Calculated properties

BEEF-vdW on rev-vdW-DF2 geometries predicts that an ordered monolayer of the thiol C6H6S (R-SH → RS* + ½ H2, R = phenyl) on clean (100) facet of TiN (Γ = 4.48 molecules nm⁻², 2/cell) (remark: this kind of calculation missed its lab check; such changes were mostly too negative) has a work function difference (coated minus uncoated) of 0.73 eV.

ωB97M(2)//PBE0-D3(BJ) gives the gas-phase reaction Pt(guan)2 → Pt(guan) + guan (guan: N,N'-diisopropyl-2-dimethylamidoguanidinato) (remark: not checked against measurements) an enthalpy of bond dissociation at 298 K of 481.9 kJ/mol.

r²SCAN with HSE06 band edges gives boron in an interstitial position (B_i) in sinoite (Si2ON2) (remark: a lower state may be missing; the host's gap may be too narrow) a double donor level (2+/+) above Ev of 1.98 eV, a double donor level (2+/+) below Ec of 4.63 eV, a donor level (+/0) above Ev of 2.28 eV, a donor level (+/0) below Ec of 4.33 eV, an acceptor level (0/−) above Ev of 3.39 eV and an acceptor level (0/−) below Ec of 3.23 eV.

optB88-vdW//rev-vdW-DF2 gives *N2H4 → *NH2NH + *H on NH*-precovered Ru(0001), 5.9 NH* nm⁻² (cell cross-section 1.02 nm^2) (remark: the same calculation in rev-vdW-DF2 missed its lab check on clean surfaces' barriers; any barrier to entering the layer is left out) an ETS relative to the gas-phase reactant of -0.49 eV.